Computed values

La₆CoIr₂Pt in R3 by r2SCAN meta-GGA => elastic constant C11 69.4 GPa, elastic constant C12 39.0 GPa, elastic constant C13 37.6 GPa, elastic constant C33 70.2 GPa, elastic constant C44 19.8 GPa, elastic constant C14 -0.3 GPa
Sc6AsTe3Se2 in C2/m by r2SCAN meta-GGA => elastic constant C44 57.9 GPa, elastic constant C55 58.1 GPa, elastic constant C66 42.3 GPa, elastic constant C15 -19.7 GPa, elastic constant C25 19.2 GPa, elastic constant C35 -0.2 GPa
Sc₆RuRh in I4/mmm by r2SCAN meta-GGA => elastic constant C11 133 GPa, elastic constant C12 77.7 GPa, elastic constant C13 57.8 GPa, elastic constant C33 87.1 GPa, elastic constant C44 47.3 GPa, elastic constant C66 66.5 GPa
IrPt₃Zn₄ in P4/mmm by r2SCAN meta-GGA => elastic constant C11 330 GPa, elastic constant C12 114 GPa, elastic constant C13 183 GPa, elastic constant C33 218 GPa, elastic constant C44 91.1 GPa, elastic constant C66 66.9 GPa
Ba₂PF in P3m1 by r2SCAN+rVV10 => elastic constant C11 51.6 GPa, elastic constant C12 18.9 GPa, elastic constant C13 21.6 GPa, elastic constant C33 46.9 GPa, elastic constant C44 6.8 GPa, elastic constant C14 2.5 GPa
Ba₂Au₂Bi₃ in C2/m by r2SCAN+rVV10 => elastic constant C44 25.2 GPa, elastic constant C55 18.7 GPa, elastic constant C66 30.9 GPa, elastic constant C15 0.3 GPa, elastic constant C25 -4.0 GPa, elastic constant C35 4.4 GPa
Na₂Te₄O₉ in P-1 by r2SCAN meta-GGA => elastic constant C45 -6.3 GPa, elastic constant C46 2.3 GPa, elastic constant C56 -2.7 GPa
MnV₂S₆ in C2/m by r2SCAN+rVV10 => elastic constant C11 51.2 GPa, elastic constant C12 22.5 GPa, elastic constant C13 45.7 GPa, elastic constant C22 148 GPa, elastic constant C23 24.2 GPa, elastic constant C33 72.9 GPa
CaCuAl in Pbcm by r2SCAN meta-GGA => elastic constant C44 56.0 GPa, elastic constant C55 15.8 GPa, elastic constant C66 28.0 GPa
Ca2VO4 in Pbam by r2SCAN+U => elastic constant C11 263 GPa, elastic constant C12 109 GPa, elastic constant C13 66.0 GPa, elastic constant C22 218 GPa, elastic constant C23 100 GPa, elastic constant C33 265 GPa
Ni₃Au₂Zn₄ in C2/m by r2SCAN meta-GGA => elastic constant C44 72.8 GPa, elastic constant C55 41.0 GPa, elastic constant C66 71.0 GPa, elastic constant C15 25.8 GPa, elastic constant C25 -3.3 GPa, elastic constant C35 -19.3 GPa
C₈H₇KO₂S in P2₁/c by r2SCAN+rVV10 => elastic constant C46 -1.5 GPa